Simulation summary

Within PBEsol, orthorhombic HfTi3N5 (No. 63) is found to have a volume of 10.0 Å^3/atom.
Within r²SCAN, trigonal Ni3ZnAl2 (No. 164) (spin-orbit: if heavy) is found to have a r2SCAN square-wire resistivity ρ (w = 8 nm, T = 300 K, any SOC correction included) of 14.9 micro-ohm cm.